Calculations on the first transition state in the aqueous cleavage of the Si-H bond of Si(SiH3)3-H (a cluster model of silicon) by F⁻ with NH4⁺ (3 further explicit waters, etchant at 1 mol/L, its parts already together, associative path; at this point: Si-F forms) with ωB97M-V/SMD//B3LYP-D4 yield a Si-H Wiberg bond order (bond to the leaving group) of 0.93, an intrinsic atomic orbital charge on the central Si of 0.20 e, an intrinsic atomic orbital charge on the leaving H of -0.12 e and a Si-F Wiberg bond order (forming bond) of 0.14.
Calculations on W(CH3)Cl5_ads on tungsten (110) with rev-vdW-DF2 (remark: some starts fell apart, so it may be short-lived) yield a longest W-Cl bond length within the adsorbate of 2.61 Å.
Calculations on Cu migration by the interstitial mechanism in C (space group Fd-3m) (path: the lowest for long-range travel, charge 0) with PBEsol yield a migration barrier of 0.15 eV.
Calculations on the reaction Ti(CH3)Cp2* → Ti(CH3)(Cp)* + (Cp)* on Si-terminated C54-TiSi2(111) with rev-vdW-DF2 (remark: a much lower path may exist; DFT didn't follow the whole path) yield a Ti-C distance in the transition state (breaking bond) of 2.58 Å, a magnitude of the transition state's imaginary frequency (rigid slab) of 47 cm-1, a net Bader charge on the adsorbate in the transition state of -0.26 e and a zero-point correction to the forward barrier of -0.09 eV.
With HSE06, we obtain for substitutional Mo on one Se site with an adjacent Se vacancy on the opposite side of free-standing monolayer 2H-MoSe2 (remark: not checked against measurements) a binding energy (positive if they attract) (between neutral defects) of 0.29 eV.
Calculations on the ligand transfer O* + COF2 → O-COF* + F*, which hands F to a top Zn atom (originally bonded to 3 O) on wurtzite-type ZnO(10-10), clean surface (1.34 nm² cell) with r2SCAN+rVV10 yield a Bader charge of the reacting Zn atom at the transition state of 1.35 e, a Bader charge of the reacting O atom at the transition state of -1.24 e, a Bader charge of the reacting C atom at the transition state of 2.32 e and a Bader charge of the reacting F atom at the transition state of -0.63 e.
Calculations on Ti in an interstitial position (Ti_i) in corundum-type Ga2O3 (in the growth that favours it most, with chemical potentials relative to the elements of -3.44 eV for Ti) with r2SCAN with HSE06 band edges (remark: a lower state may be missing; the guest may have taken a host atom's site; an unsure finite-size correction; not checked against measurements) yield a formation energy with Fermi level at valence band top (charge +4) of -9.35 eV and a formation energy with Fermi level in mid gap of -0.07 eV.
Calculations on gaseous Zn(NCO)2 (name: bis(isocyanato)zinc) with B2GP-PLYP-D3(BJ)//ωB97X-D3(BJ) (remark: not checked against measurements) yield a vertical ionization energy of 10.77 eV, an adiabatic ionization energy of 10.96 eV, a vertical electron affinity of 0.19 eV, an adiabatic electron affinity of 1.29 eV and an anion vertical detachment energy of 2.66 eV.
Calculations on the P + Mn system (two neutral atoms in free space) (lowest electronic state found, relative to the separate atoms) with scalar-relativistic PBE0 (remark: not checked against measurements) yield an interaction energy (0.2 Å apart) of 7225.5 eV, an interaction energy (0.25 Å apart) of 4626.1 eV, an interaction energy (0.3 Å apart) of 3035.2 eV, an interaction energy (0.35 Å apart) of 2055.5 eV, an interaction energy (0.4 Å apart) of 1444.2 eV and an interaction energy (0.45 Å apart) of 1044.7 eV.
With RPBE//rev-vdW-DF2, we obtain for the reaction Zn(C2H5)(dmap)* → Zn(dmap)* + C2H5* on Cu(111) (dmap: 1-dimethylamino-2-propoxide) (remark: the reactant is unbound in this method, so this means little) an activation barrier from the adsorbed reactant of 0.59 eV.
Calculations on gadolinium-doped Ga0.75Sc0.25N, rocksalt phase, doping level 2.08% of cation sites (stress-free, one quasi-random Ga35Sc12GdN48 cell) with PBEsol (remark: not checked against measurements) yield a lattice constant a of 4.312 Å.
With r2SCAN+rVV10//PBE0-D3(BJ), we obtain for the gas-phase reaction Cu2Cl2 → 2 CuCl (remark: not checked against measurements) a dissociation enthalpy at 298 K of 228.2 kJ/mol.